Calculated properties

HSE06 on r2SCAN geometries gives an H atom (of a hydroxyl; nearest O at 0.981 and 1.88 Å; its O has In at 2.08 Å (which has 4 O), In at 2.15 Å (5 O)) at an O vacancy holding two H (charge +2; as one H on metal and a hydroxyl; the missing O was bonded to 4 In; nearest metals In at 2.3 Å, In at 2.3 Å, In at 2.3 Å, In at 2.6 Å and Ga at 3.6 Å) in low-density amorphous structure of InGaZnO₄ at 5.53 grams per cubic centimetre (remark: such values missed their lab check, which had only other elements; a learned potential made the glass) a ²H quadrupole coupling constant C_Q of 0.248 MHz and a quadrupole asymmetry parameter η of 0.06.